First-principles data

Crystal	Case	Method	Remark	Result
(10-10) face of beta-Si<sub>3</sub>N<sub>4</sub>, initially pristine, after hydrogen adsorption to a coverage of 4.5 atoms per nm²	1.32 nm^2 surface supercell	HSE06//r²SCAN+rVV10	a rebuilt layer, which a real surface needn't reach	change in vacuum level on surface modification, aligned to the potential in the slab interior -0.94 eV
amorphous In-Ga-Zn oxide (In:Ga:Zn = 2:1:1)	O atom (bonded to 3 In and 1 Zn at 2.05 to 2.19 Å), defect-free, quenched sample 8	r²SCAN with semicore states	such values missed their lab check; a learned potential made the glass	¹⁷O C_Q 2.89 MHz
amorphous In-Ga-O with In:Ga = 1:2	O atom (bonded to 3 Ga; 3.68 Å from the defect) at interstitial H (charge -1; as a hydroxyl; nearest metals Ga at 2.5 Å, In at 2.7 Å, Ga at 2.8 Å, Ga at 3.0 Å and In at 3.1 Å)	DFT (r2SCAN)	such values missed their lab check; a learned potential made the glass; metals trap two of the electrons, and in HSE06 such forms are almost never as stable as charge +1	¹⁷O C_Q 5.98 MHz; EFG tensor asymmetry 0.26
gas-phase reaction Ti(C5Me5)(OMe)3 + H2 → Ti(C5Me5)H(OMe)2 + MeOH	-	PBE0-D3(BJ)	not checked against measurements	reaction entropy at 298 K and 1 bar 43 J/(mol K)